DFT results

We ran r2SCAN molecular dynamics on a recoiling Ge atom in SiGe (F-43m) (bonded to 4 Si, 144-atom cell at 0 K, kicked along [0.75 0.4 1], 54° from pointing at a bonded neighbour, on a line that passes 1.3 Å from the Ge atom 3.7 Å ahead, one trajectory after a recoil of 24.8 eV) and found that its distance of the struck atom from its site (at 5.48 fs) is 0.44 Å, its distance of the struck atom from its site (at 8.32 fs) is 0.67 Å, its distance of the struck atom from its site (at 12.69 fs) is 1.00 Å, its distance of the struck atom from its site (at 18.74 fs) is 1.45 Å, its distance of the struck atom from its site (at 26.64 fs) is 2.01 Å and its distance of the struck atom from its site (at 39.08 fs) is 2.78 Å.